Calculations on rutile TiO2 with 1 Mg for Ti and 1 O vacancy in 8 formula units (lowest arrangement found, (110) film at -2% biaxial strain, space group Cm, the ideal rutile cell's axes a ≤ b) with DFT (PBEsol) (remark: the same calculation in r2SCAN+rVV10 missed its lab check; for one orientation of the dopants; the cell is polar, so this may be a frozen ferroelectric's response; r2SCAN+rVV10 missed a lab check of how strain shifts anatase's soft mode; undoped rutile TiO2 comes out much too soft) yield a soft-mode frequency along a of 87 cm-1, a soft-mode frequency along b of 87 cm-1, a soft-mode frequency along c of 158 cm-1, a soft-mode share of the ionic permittivity along a of 0.39, a soft-mode share of the ionic permittivity along b of 0.39 and a soft-mode share of the ionic permittivity along c of 0.17.